First-principles data

Formula & Case & Functional & Remark & Result \\
\hline
perovskite SrHfO3 with 2 substitutional Gd_Sr and 1 V_Sr in 8 formula units & most stable configuration found, stress-free, Pm symmetry, pseudocubic setting (a ≤ b ≤ c) & r²SCAN+rVV10 & not checked against measurements; includes local shifts around the defects & avg. Hf polar shift ∥ a 0.030 angstrom; mean Hf polar displacement along the b axis 0.000 angstrom; average polar shift of Hf in the c direction 0.033 angstrom; polarization P from ionic displacements and formal charges 11.2 μC/cm² \\
perovskite SrHfO3:Bi,Li (1 Bi_Sr + 1 Li_Sr per 8 f.u.) & most stable configuration found, stress-free, Pm symmetry, pseudocubic setting (a ≤ b ≤ c) & DFT (LDA) & not checked against measurements; includes local shifts around the defects & avg. Hf polar shift ∥ a 0.048 angstrom; mean Hf polar displacement along the b axis 0.037 angstrom; average polar shift of Hf in the c direction 0.000 angstrom \\